With hybrid DFT (HSE06), we obtain for a Cr-on-Hf substitution in monoclinic hafnium dioxide (charge +2, spin 1, about C1 symmetry, nucleus: Hf with 7 O at 2.01 to 2.29 Å, 3.93 Å from the atom with the most spin) (remark: hardly checked against measurements for such a metal; a lower, rearranged state exists; the isotropic part lacks core polarization) a principal ¹⁷⁷Hf hyperfine value (smallest in size) of -8.43 MHz, a principal ¹⁷⁷Hf hyperfine value (middle in size) of -9.02 MHz and a principal ¹⁷⁷Hf hyperfine value (largest in size) of -9.60 MHz.